Relaxed structures from a DFT study of B on Ga's site at the threading edge (a-type) dislocation in GaN (P63mc)

They can include metastable forms and reference structures, such as a clean host or a free molecule. Learned potentials proposed many of the starting structures, and made any amorphous part.

The defect in the dipole's cell (BGa339N340), relaxed in r2SCAN:
680
Lattice="27.1075 0 -0.0001 1.6682 27.6389 -0.0003 0 0 10.3674" pbc="T T T"
Ga 16.206 0.186 0
Ga 19.565 0.151 0.003
Ga 22.953 0.299 0
Ga 12.779 0.424 0.001
Ga 9.365 0.645 0
Ga 18.026 8.395 -0.001
Ga 14.923 8.484 0
Ga 11.887 8.669 0.001
Ga 16.542 11.228 0
Ga 19.6 11.164 -0.001
Ga 18.076 13.96 -0.001
Ga 23.815 19.873 0.006
Ga 26.883 19.987 0.001
Ga 12.249 20.055 -0.001
Ga 9.148 20.154 -0.001
Ga 24.998 22.659 0.002
Ga 19.524 24.97 0.025
Ga 23.088 25.185 0.013
Ga 16.04 25.28 0.003
Ga 12.64 25.507 -0.001
Ga 20.967 19.383 0.136
B 22.182 22.711 0.144
N 22.02 22.581 1.551
N 18.024 8.402 1.948
N 21.155 8.399 1.947
N 14.921 8.497 1.948
N 24.287 8.485 1.945
N 27.385 8.649 1.94
N 11.886 8.691 1.943
N 3.281 8.873 1.925
N 9.036 9.08 1.906
N 6.102 9.232 1.882
N 16.55 11.245 1.94
N 19.601 11.176 1.939
N 22.663 11.227 1.939
N 13.548 11.434 1.94
N 25.695 11.388 1.938
N 1.583 11.604 1.933
N 10.616 11.73 1.928
N 4.528 11.866 1.917
N 7.597 11.919 1.919
N 18.086 13.979 1.93
N 21.115 13.966 1.93
N 24.115 14.131 1.934
N 15.1 14.173 1.935
N 12.14 14.437 1.935
N 27.101 14.35 1.936
N 2.983 14.559 1.931
N 9.121 14.617 1.932
N 6.042 14.656 1.931
N 19.591 16.688 1.914
N 16.628 16.885 1.926
N 22.559 16.856 1.927
N 25.525 17.099 1.936
N 13.674 17.168 1.937
N 1.427 17.28 1.938
N 10.652 17.343 1.939
N 4.488 17.394 1.938
N 7.577 17.417 1.938
N 18.179 19.538 1.892
N 23.885 19.826 1.923
N 15.283 19.89 1.935
N 26.908 19.992 1.94
N 2.892 20.113 1.942
N 12.245 20.068 1.941
N 6.02 20.173 1.944
N 9.148 20.159 1.944
N 17.333 22.485 1.941
N 25.042 22.623 1.946
N 14.072 22.723 1.949
N 28.264 22.769 1.948
N 19.554 0.14 1.971
N 16.209 0.166 1.971
N 22.956 0.284 1.962
N 12.783 0.391 1.968
N 26.344 0.435 1.959
N 2.62 0.593 1.961
N 9.367 0.623 1.969
N 6 0.703 1.968
N 17.893 2.88 1.963
N 21.203 2.896 1.962
N 14.57 2.964 1.966
N 24.559 3.014 1.958
N 0.827 3.162 1.958
N 11.165 3.176 1.969
N 4.242 3.339 1.964
N 7.704 3.435 1.978
N 19.556 5.617 1.956
N 16.304 5.652 1.959
N 22.816 5.662 1.955
N 13.015 5.777 1.964
N 26.109 5.783 1.954
N 2.334 5.953 1.957
N 9.622 6.042 1.975
N 5.759 6.234 1.965
N 20.975 19.621 1.953
N 4.393 22.874 1.95
N 7.622 22.908 1.952
N 10.846 22.857 1.952
N 19.545 24.967 1.976
N 16.042 25.25 1.97
N 23.067 25.212 1.971
N 26.442 25.357 1.958
N 2.678 25.503 1.956
N 12.64 25.485 1.963
N 6.002 25.608 1.959
N 9.309 25.606 1.961
Ga 23.425 21.63 2.481
Ga 21.4 24.164 2.473
Ga 16.222 2.031 2.592
Ga 19.548 1.998 2.591
Ga 22.91 2.115 2.591
Ga 12.828 2.236 2.595
Ga 26.281 2.264 2.591
Ga 2.569 2.431 2.592
Ga 9.396 2.476 2.599
Ga 5.984 2.562 2.596
Ga 17.921 4.726 2.591
Ga 21.194 4.741 2.59
Ga 14.634 4.811 2.592
Ga 24.493 4.848 2.589
Ga 0.713 4.992 2.588
Ga 11.27 5.013 2.599
Ga 4.12 5.178 2.591
Ga 7.767 5.286 2.639
Ga 16.439 7.494 2.594
Ga 19.587 7.458 2.592
Ga 22.747 7.502 2.59
Ga 13.327 7.61 2.595
Ga 25.896 7.615 2.589
Ga 1.881 7.766 2.588
Ga 10.289 7.82 2.6
Ga 4.857 7.974 2.586
Ga 18.055 10.237 2.592
Ga 21.145 10.234 2.591
Ga 14.992 10.336 2.593
Ga 24.227 10.322 2.59
Ga 11.983 10.535 2.591
Ga 27.266 10.487 2.588
Ga 3.149 10.702 2.583
Ga 9.057 10.889 2.592
Ga 6.07 11.003 2.584
Ga 19.597 13 2.588
Ga 16.542 13.072 2.589
Ga 22.658 13.054 2.588
Ga 25.673 13.226 2.586
Ga 13.543 13.274 2.588
Ga 1.553 13.441 2.585
Ga 10.582 13.551 2.59
Ga 4.534 13.668 2.588
Ga 7.572 13.716 2.59
Ga 18.063 15.791 2.584
Ga 21.118 15.777 2.583
Ga 15.073 16.003 2.587
Ga 24.11 15.963 2.582
Ga 27.085 16.189 2.585
Ga 12.113 16.269 2.589
Ga 2.985 16.38 2.589
Ga 9.096 16.435 2.591
Ga 6.037 16.472 2.59
Ga 19.619 18.486 2.566
Ga 16.636 18.694 2.587
Ga 22.485 18.699 2.571
Ga 25.444 18.937 2.586
Ga 13.708 19.005 2.589
Ga 1.378 19.11 2.588
Ga 4.469 19.22 2.588
Ga 7.579 19.243 2.589
Ga 10.671 19.172 2.59
Ga 15.588 21.704 2.586
Ga 26.686 21.813 2.581
Ga 2.8 21.941 2.584
Ga 12.414 21.893 2.586
Ga 6.013 22.004 2.587
Ga 9.217 21.99 2.587
Ga 17.699 24.288 2.6
Ga 24.8 24.436 2.582
Ga 14.273 24.545 2.59
Ga 28.151 24.594 2.585
Ga 4.361 24.707 2.587
Ga 7.65 24.744 2.588
Ga 10.94 24.691 2.589
Ga 19.555 26.869 2.592
Ga 22.964 27.021 2.593
Ga 16.114 27.094 2.592
Ga 26.356 27.181 2.589
Ga 2.63 27.334 2.589
Ga 12.695 27.325 2.592
Ga 5.995 27.451 2.589
Ga 9.332 27.452 2.591
Ga 7.52 8.385 2.716
Ga 18.524 21.201 2.687
N 21.195 4.755 4.548
N 24.487 4.864 4.545
N 0.703 5.012 4.546
N 16.444 7.49 4.54
N 19.588 7.458 4.54
N 22.744 7.502 4.537
N 13.338 7.6 4.537
N 25.883 7.611 4.533
N 1.853 7.752 4.525
N 10.308 7.797 4.531
N 4.813 7.946 4.51
N 7.503 8.104 4.524
N 18.051 10.225 4.534
N 21.146 10.224 4.533
N 14.982 10.318 4.534
N 24.231 10.307 4.531
N 11.97 10.513 4.532
N 27.27 10.467 4.528
N 3.151 10.684 4.521
N 9.036 10.839 4.514
N 6.078 10.969 4.498
N 19.593 12.982 4.526
N 22.668 13.032 4.526
N 16.525 13.051 4.527
N 25.689 13.2 4.527
N 13.523 13.251 4.53
N 1.566 13.42 4.527
N 10.562 13.522 4.525
N 4.545 13.647 4.518
N 7.566 13.694 4.518
N 21.123 15.746 4.516
N 18.042 15.762 4.514
N 24.133 15.926 4.52
N 15.061 15.986 4.525
N 12.099 16.246 4.529
N 27.095 16.168 4.529
N 2.994 16.364 4.528
N 9.088 16.418 4.528
N 6.038 16.457 4.527
N 19.576 18.419 4.477
N 22.533 18.621 4.499
N 16.658 18.696 4.516
N 25.433 18.92 4.532
N 13.713 18.987 4.532
N 1.376 19.098 4.534
N 4.47 19.213 4.535
N 7.58 19.235 4.535
N 10.672 19.16 4.535
N 18.767 21.304 4.521
N 23.399 21.613 4.465
N 15.634 21.708 4.546
N 26.662 21.811 4.545
N 2.791 21.946 4.543
N 12.427 21.894 4.545
N 6.013 22.008 4.543
N 9.222 21.992 4.544
N 21.341 24.209 4.465
N 28.143 24.613 4.547
N 4.361 24.724 4.549
N 7.653 24.758 4.55
N 19.549 2.019 4.557
N 16.217 2.055 4.559
N 22.906 2.137 4.552
N 12.823 2.268 4.56
N 26.277 2.292 4.55
N 2.568 2.46 4.555
N 9.393 2.501 4.567
N 5.987 2.583 4.565
N 17.923 4.739 4.55
N 14.636 4.829 4.553
N 11.269 5.04 4.561
N 4.113 5.203 4.554
N 7.743 5.303 4.59
N 17.71 24.325 4.568
N 24.78 24.453 4.552
N 14.281 24.565 4.556
N 10.945 24.706 4.552
N 19.546 26.892 4.569
N 22.949 27.043 4.56
N 16.109 27.129 4.56
N 26.35 27.208 4.551
N 2.628 27.362 4.552
N 12.693 27.353 4.559
N 5.997 27.473 4.555
N 9.332 27.473 4.557
Ga 16.201 0.199 5.185
Ga 19.554 0.169 5.185
Ga 22.952 0.305 5.188
Ga 12.777 0.426 5.185
Ga 26.34 0.463 5.183
Ga 2.618 0.622 5.182
Ga 9.364 0.645 5.183
Ga 5.997 0.723 5.182
Ga 17.895 2.899 5.182
Ga 21.207 2.918 5.181
Ga 14.567 2.991 5.182
Ga 24.556 3.037 5.18
Ga 0.823 3.191 5.178
Ga 11.162 3.208 5.183
Ga 4.241 3.375 5.177
Ga 7.7 3.448 5.181
Ga 19.56 5.625 5.18
Ga 16.309 5.661 5.18
Ga 22.816 5.672 5.178
Ga 13.019 5.788 5.177
Ga 26.103 5.793 5.174
Ga 2.327 5.963 5.166
Ga 9.616 6.057 5.172
Ga 5.775 6.283 5.16
Ga 18.026 8.395 5.183
Ga 21.157 8.394 5.181
Ga 14.922 8.485 5.184
Ga 24.286 8.476 5.179
Ga 27.377 8.632 5.177
Ga 11.887 8.67 5.184
Ga 3.266 8.851 5.172
Ga 8.993 9.023 5.172
Ga 6.11 9.183 5.155
Ga 16.541 11.228 5.183
Ga 19.6 11.161 5.183
Ga 22.669 11.21 5.181
Ga 13.536 11.413 5.182
Ga 25.704 11.367 5.179
Ga 1.588 11.582 5.176
Ga 10.591 11.7 5.178
Ga 4.539 11.84 5.173
Ga 7.588 11.894 5.176
Ga 21.119 13.941 5.182
Ga 18.074 13.956 5.182
Ga 24.131 14.1 5.18
Ga 15.083 14.154 5.18
Ga 27.113 14.328 5.178
Ga 12.119 14.413 5.18
Ga 2.995 14.539 5.179
Ga 6.043 14.641 5.179
Ga 9.107 14.599 5.18
Ga 19.581 16.644 5.181
Ga 22.58 16.795 5.184
Ga 16.623 16.878 5.177
Ga 13.662 17.146 5.18
Ga 25.531 17.078 5.181
Ga 1.433 17.264 5.182
Ga 10.642 17.327 5.183
Ga 4.49 17.383 5.182
Ga 7.573 17.406 5.182
Ga 18.232 19.58 5.162
Ga 23.85 19.817 5.19
Ga 15.302 19.874 5.179
Ga 26.893 19.98 5.184
Ga 2.887 20.109 5.183
Ga 12.253 20.055 5.183
Ga 6.019 20.171 5.182
Ga 9.15 20.154 5.183
Ga 17.401 22.478 5.167
Ga 24.985 22.622 5.18
Ga 14.094 22.724 5.177
Ga 28.245 22.78 5.182
Ga 4.387 22.884 5.181
Ga 7.623 22.916 5.181
Ga 10.853 22.864 5.181
Ga 19.55 25.004 5.189
Ga 23.035 25.211 5.181
Ga 16.043 25.284 5.187
Ga 26.429 25.376 5.181
Ga 2.673 25.526 5.181
Ga 12.641 25.507 5.183
Ga 6.001 25.626 5.181
Ga 9.309 25.624 5.182
Ga 20.992 19.277 5.317
Ga 21.889 22.548 5.253
N 22.949 0.272 7.148
N 26.341 0.431 7.142
N 2.619 0.591 7.145
N 17.894 2.879 7.147
N 21.203 2.894 7.146
N 24.556 3.01 7.143
N 0.826 3.16 7.142
N 4.242 3.338 7.148
N 19.557 5.616 7.14
N 16.304 5.652 7.143
N 22.816 5.661 7.139
N 13.015 5.777 7.148
N 26.108 5.781 7.138
N 2.334 5.952 7.14
N 5.758 6.234 7.149
N 18.024 8.401 7.132
N 21.155 8.398 7.13
N 14.92 8.496 7.131
N 24.287 8.484 7.129
N 27.385 8.648 7.124
N 11.886 8.691 7.127
N 3.28 8.873 7.109
N 9.036 9.08 7.09
N 6.101 9.232 7.066
N 16.549 11.243 7.123
N 19.601 11.174 7.123
N 22.663 11.225 7.122
N 13.548 11.434 7.123
N 25.696 11.387 7.122
N 1.583 11.604 7.117
N 10.616 11.73 7.112
N 4.528 11.866 7.101
N 7.597 11.919 7.103
N 18.085 13.975 7.114
N 21.115 13.962 7.114
N 24.117 14.126 7.119
N 15.1 14.174 7.119
N 12.14 14.438 7.119
N 27.1 14.352 7.12
N 2.982 14.56 7.115
N 9.121 14.618 7.116
N 6.042 14.656 7.115
N 19.586 16.677 7.099
N 22.565 16.843 7.114
N 16.63 16.888 7.109
N 25.521 17.103 7.122
N 13.674 17.169 7.121
N 1.425 17.282 7.121
N 10.652 17.343 7.122
N 4.487 17.394 7.122
N 7.577 17.417 7.122
N 18.189 19.549 7.077
N 20.976 19.55 7.11
N 15.284 19.892 7.119
N 23.866 19.855 7.133
N 26.901 19.992 7.122
N 2.888 20.113 7.126
N 12.246 20.068 7.125
N 6.018 20.173 7.128
N 9.148 20.159 7.128
N 21.755 22.424 7.063
N 17.347 22.484 7.124
N 24.977 22.603 7.138
N 14.077 22.721 7.133
N 28.248 22.766 7.134
N 4.387 22.873 7.135
N 7.621 22.907 7.136
N 10.847 22.857 7.136
N 23.028 25.173 7.149
N 26.433 25.349 7.137
N 2.675 25.5 7.139
N 12.641 25.484 7.146
N 6.001 25.607 7.142
N 9.309 25.606 7.145
N 19.553 0.14 7.153
N 16.21 0.166 7.158
N 12.783 0.391 7.152
N 9.367 0.622 7.153
N 6 0.703 7.152
N 14.571 2.963 7.15
N 11.165 3.176 7.153
N 7.704 3.435 7.162
N 9.622 6.042 7.159
N 19.564 24.96 7.186
N 16.045 25.249 7.154
Ga 16.223 2.029 7.775
Ga 19.548 1.995 7.776
Ga 22.906 2.108 7.775
Ga 12.828 2.236 7.778
Ga 26.279 2.261 7.774
Ga 2.568 2.43 7.776
Ga 9.396 2.476 7.782
Ga 5.984 2.562 7.78
Ga 17.922 4.725 7.775
Ga 21.195 4.739 7.774
Ga 14.634 4.811 7.776
Ga 24.491 4.845 7.773
Ga 0.712 4.991 7.771
Ga 11.27 5.013 7.783
Ga 4.12 5.178 7.775
Ga 7.768 5.286 7.823
Ga 16.439 7.493 7.777
Ga 19.587 7.458 7.776
Ga 22.747 7.501 7.774
Ga 13.327 7.609 7.779
Ga 25.895 7.614 7.773
Ga 1.881 7.765 7.772
Ga 10.289 7.82 7.784
Ga 4.857 7.974 7.769
Ga 18.055 10.236 7.776
Ga 21.145 10.233 7.775
Ga 14.991 10.335 7.777
Ga 24.227 10.321 7.774
Ga 11.983 10.535 7.775
Ga 27.267 10.486 7.772
Ga 3.148 10.702 7.767
Ga 9.057 10.889 7.776
Ga 6.07 11.003 7.768
Ga 19.597 12.998 7.772
Ga 16.541 13.07 7.773
Ga 22.658 13.052 7.773
Ga 25.674 13.224 7.771
Ga 13.543 13.274 7.772
Ga 1.553 13.442 7.769
Ga 10.582 13.551 7.774
Ga 4.534 13.668 7.771
Ga 7.572 13.716 7.773
Ga 18.059 15.786 7.77
Ga 21.117 15.774 7.768
Ga 15.074 16.005 7.77
Ga 24.114 15.957 7.77
Ga 27.083 16.193 7.77
Ga 12.114 16.269 7.773
Ga 2.984 16.381 7.772
Ga 9.096 16.436 7.774
Ga 6.036 16.472 7.773
Ga 19.609 18.473 7.761
Ga 16.641 18.701 7.766
Ga 22.489 18.686 7.763
Ga 25.431 18.947 7.771
Ga 13.71 19.006 7.773
Ga 1.372 19.112 7.772
Ga 4.467 19.221 7.772
Ga 7.578 19.243 7.773
Ga 10.671 19.172 7.774
Ga 23.339 21.648 7.784
Ga 15.599 21.705 7.769
Ga 26.657 21.812 7.757
Ga 2.791 21.941 7.768
Ga 12.417 21.893 7.769
Ga 6.01 22.004 7.77
Ga 9.217 21.99 7.771
Ga 21.403 24.099 7.832
Ga 17.712 24.289 7.777
Ga 24.788 24.43 7.757
Ga 14.276 24.545 7.772
Ga 28.146 24.592 7.768
Ga 4.359 24.707 7.77
Ga 7.65 24.743 7.772
Ga 10.941 24.69 7.772
Ga 19.559 26.859 7.772
Ga 22.953 26.999 7.77
Ga 16.115 27.092 7.775
Ga 26.353 27.175 7.773
Ga 2.628 27.332 7.773
Ga 12.696 27.325 7.776
Ga 5.994 27.45 7.773
Ga 9.332 27.451 7.775
Ga 7.52 8.385 7.899
Ga 18.561 21.214 7.875
N 16.223 2.043 9.743
N 19.551 2.007 9.742
N 22.904 2.133 9.735
N 12.826 2.266 9.743
N 26.279 2.295 9.733
N 2.569 2.461 9.739
N 5.987 2.584 9.749
N 17.924 4.735 9.734
N 14.638 4.825 9.737
N 21.195 4.753 9.732
N 24.487 4.864 9.729
N 0.703 5.014 9.729
N 11.27 5.039 9.745
N 4.113 5.204 9.738
N 16.444 7.489 9.724
N 19.588 7.457 9.723
N 22.744 7.502 9.721
N 13.339 7.599 9.721
N 25.883 7.611 9.716
N 1.853 7.753 9.709
N 10.308 7.796 9.714
N 4.812 7.947 9.694
N 7.502 8.104 9.708
N 18.052 10.226 9.718
N 21.146 10.225 9.717
N 14.983 10.318 9.718
N 24.23 10.309 9.715
N 11.969 10.512 9.716
N 27.268 10.47 9.712
N 3.15 10.686 9.704
N 9.035 10.838 9.698
N 6.077 10.97 9.682
N 19.594 12.986 9.711
N 22.667 13.037 9.71
N 16.527 13.053 9.711
N 13.522 13.249 9.713
N 25.684 13.207 9.712
N 1.562 13.424 9.71
N 10.561 13.522 9.708
N 4.543 13.648 9.702
N 7.565 13.694 9.701
N 18.046 15.767 9.7
N 21.124 15.756 9.699
N 24.121 15.944 9.708
N 15.058 15.982 9.708
N 12.097 16.245 9.713
N 27.084 16.18 9.714
N 2.99 16.365 9.712
N 9.087 16.418 9.712
N 6.036 16.458 9.711
N 19.583 18.436 9.676
N 16.642 18.684 9.694
N 22.503 18.67 9.692
N 13.708 18.985 9.715
N 25.404 18.954 9.715
N 1.366 19.102 9.718
N 4.466 19.213 9.718
N 7.577 19.235 9.719
N 10.669 19.159 9.718
N 18.731 21.282 9.713
N 15.621 21.705 9.729
N 26.652 21.816 9.72
N 2.788 21.945 9.726
N 12.422 21.893 9.728
N 6.011 22.008 9.726
N 9.22 21.992 9.727
N 17.708 24.309 9.748
N 24.826 24.475 9.725
N 14.28 24.564 9.739
N 28.154 24.616 9.73
N 4.363 24.724 9.732
N 10.945 24.706 9.736
N 7.654 24.758 9.733
N 22.952 27.018 9.738
N 16.113 27.123 9.744
N 26.357 27.215 9.734
N 2.631 27.363 9.735
N 12.694 27.352 9.743
N 5.998 27.474 9.739
N 9.333 27.473 9.741
N 9.393 2.5 9.751
N 7.744 5.303 9.773
N 23.268 21.785 9.785
N 21.554 23.975 9.811
N 19.569 26.853 9.752
Ga 2.327 5.965 10.349
Ga 5.776 6.284 10.344
Ga 6.11 9.183 10.339
Ga 18.207 19.57 10.342
Ga 17.388 22.464 10.348
Ga 26.344 0.468 10.366
Ga 2.62 0.623 10.365
Ga 5.997 0.724 10.366
Ga 17.898 2.894 10.366
Ga 21.207 2.914 10.365
Ga 14.57 2.986 10.366
Ga 24.556 3.036 10.363
Ga 0.824 3.193 10.362
Ga 11.163 3.207 10.366
Ga 4.241 3.376 10.361
Ga 7.701 3.448 10.365
Ga 19.56 5.624 10.364
Ga 16.31 5.659 10.364
Ga 22.816 5.672 10.361
Ga 13.021 5.786 10.361
Ga 26.103 5.793 10.357
Ga 9.617 6.056 10.356
Ga 21.157 8.395 10.364
Ga 24.286 8.478 10.362
Ga 27.376 8.634 10.361
Ga 3.265 8.852 10.356
Ga 8.993 9.022 10.356
Ga 22.668 11.214 10.365
Ga 13.535 11.412 10.365
Ga 25.702 11.371 10.362
Ga 1.587 11.585 10.359
Ga 10.591 11.699 10.362
Ga 4.538 11.84 10.357
Ga 7.588 11.894 10.359
Ga 21.12 13.949 10.365
Ga 24.126 14.113 10.364
Ga 15.082 14.152 10.364
Ga 27.109 14.335 10.361
Ga 12.118 14.412 10.364
Ga 2.993 14.541 10.363
Ga 6.042 14.641 10.363
Ga 9.106 14.599 10.364
Ga 19.585 16.658 10.365
Ga 22.568 16.83 10.365
Ga 16.619 16.872 10.361
Ga 13.66 17.144 10.364
Ga 25.519 17.099 10.363
Ga 1.429 17.267 10.366
Ga 10.641 17.327 10.366
Ga 4.488 17.383 10.365
Ga 7.572 17.406 10.366
Ga 15.295 19.872 10.361
Ga 2.882 20.109 10.366
Ga 6.016 20.171 10.366
Ga 14.087 22.723 10.359
Ga 28.243 22.781 10.362
Ga 4.386 22.884 10.364
Ga 7.622 22.916 10.365
Ga 10.85 22.864 10.365
Ga 26.449 25.387 10.366
Ga 2.679 25.527 10.365
Ga 6.002 25.627 10.365
Ga 9.309 25.624 10.366
